Computed values

According to WC, neutral antisite aluminum on the ruthenium sublattice in NbRu2Al (space group Fm-3m) (simulation box of 32 atoms) (remark: doubtful) has an electronic DOS in a window of about ±0.4 eV centered on the Fermi energy of 0.185 states/eV per atom.
At the PET-OMat-S (machine-learned potential) level, ordered CdS0.6Te0.4 (space group I-4m2) shows a cell volume per atom of 29.9 Å3/atom.
According to WC, the (001) surface of Ru2Rh (space group Cmcm) (10.7 Å film) has an electronic DOS in a window of about ±0.2 eV centered on the Fermi energy of 1.320 states/eV per atom.
At the PBEsol level, the (110) surface of HfPdBi (space group I4mm) (7.2 Å film) (remark: doubtful: it includes the strain energy of another functional's geometry) shows a surface energy of 1.17 J m-2.
According to PBEsol, Hf2Ti4SiGeO16 (space group I222) has a theoretical density of 5.452 g/cm^3, an average nearest-neighbor distance of 1.887 angstrom, a lattice parameter a of 5.326 angstrom, a b lattice parameter of 9.691 angstrom, a unit-cell parameter c of 10.68 angstrom and a mean nearest-neighbour (NN) distance of germanium for a coordination number of 6 of 1.910 angstrom.
According to HSE06@PBE, an ultrathin sheet of BiOCl (bismuthyl chloride) has a calculated bandgap energy of 3.79 eV.
At the LDA level, PdNi(10-10) (space group R-3m) (t_film = 5.3 Å) shows a surface energy of 2.29 J m-2.
According to r²SCAN+SOC, Au substituting for Cd in SrCd2PAs (space group P4mm) (1 in 12) (remark: doubtful: it includes the strain energy of another functional's geometry) has a substitution energy of 0.59 eV.